Task: estimate the r²SCAN on HSE06 geometries result for a defect pair of substitutional Nb on the Zr site and an interstitial F atom in m-zirconium oxide (charge +1, spin 1/2, about C1 symmetry, nucleus: Zr with 7 O at 2.07 to 2.26 Å, 2.2 Å from the atom with the most spin) (remark: a lower, rearranged state exists).
Answer: quadrupole coupling eQVzz/h of ⁹¹Zr -35.0 MHz and net spin on the atom (in its Voronoi cell) -0.015 electrons